{"compound": "VFe3", "space_group": "I4/mmm", "method": "LDA+SOC", "remark": "doubtful", "density of states within about 0.2 eV of the Fermi level [states/eV per atom]": 0.966, "largest spin moment on one atom [μB]": 2.132, "largest orbital moment on one atom, in size [μB]": 0.062}
{"compound": "AuSnSb", "space_group": "F-43m", "method": "PET-OMAD-S (machine-learned potential)", "formation energy [eV per atom]": -0.06}